hydroxylated monoclinic HfO2(001), with 7.6 bridging OH per nm², surface Hf atom (bonded to 6 O, and to F of the adsorbate; 1.2 Å below the adsorbate-free surface's top heavy atom) beside intact adsorbed SiF4, coverage 0.95 per nm²; r2SCAN+rVV10; minimum bond distance r_min(Hf–O): 2.04 Å; d_max(Hf–O): 2.23 Å; distance from surface Hf to the bonded F atom of the adsorbate: 2.16 Å